Simulation summary

DFT-LDA run on MgIn2P2 (P6_3/mmc), (10-10) surface plane, slab thickness = 10.2 Å (remark: doubtful: it includes the strain energy of another functional's geometry) finished: surface energy = 1.3 J/m²
HSE06 hybrid DFT run on Ti2AlC (R3m), (11-20) surface plane, slab thickness = 7.6 Å (remark: doubtful: it includes the strain energy of another functional's geometry) finished: surface energy = 2.6 J/m²
HSE06 hybrid DFT run on Pb3SnSe4 (P4/mmm), (110) surface plane, slab thickness = 12.1 Å finished: surface energy = 0.1 J/m²
revTPSS run on Ca6Sn2O (Fm-3m), (111) surface plane, slab thickness = 22.5 Å (remark: doubtful: it includes the strain energy of another functional's geometry) finished: surface energy = 0.9 J/m²
HSE06 hybrid DFT run on PdAuCuSn2 (P3m1), (11-20) surface, 4.4 Å film (remark: doubtful: it includes the strain energy of another functional's geometry) finished: surface energy = 0.7 J/m²
SevenNet-l3i5 (machine-learned potential) run on Au2Cu8Si (C2/m), (100) surface plane, slab thickness = 12.7 Å finished: surface energy = 1.3 J/m²
SevenNet-l3i5 (machine-learned potential) run on HfIrCoIn (F-43m), (110) surface plane, slab thickness = 6.7 Å finished: surface energy = 1.2 J/m²
r2SCAN meta-GGA run on CoNi3 (R-3m), (10-10) surface, 6.4 Å film finished: surface energy = 2.5 J/m²
HSE06 hybrid DFT run on VMoTaO6 (P-421m), (101) surface, 8.3 Å film (remark: doubtful: it includes the strain energy of another functional's geometry) finished: surface energy = 1.5 J/m²
r2SCAN+SOC run on Ta3Mo (Pmma), (100) surface plane, slab thickness = 11.5 Å (remark: doubtful: it includes the strain energy of another functional's geometry) finished: surface energy = 2.7 J/m²
HSE06 hybrid DFT run on Au2In6Sn (P-3m1), (10-10) surface plane, slab thickness = 16.1 Å (remark: doubtful: it includes the strain energy of another functional's geometry) finished: surface energy = 0.6 J/m²
PBEsol+D3(BJ) run on ordered CuIn0.5Al0.5Te2 (I-4), (100) surface plane, slab thickness = 9.1 Å (remark: doubtful: it includes the strain energy of another functional's geometry) finished: surface energy = 0.9 J/m²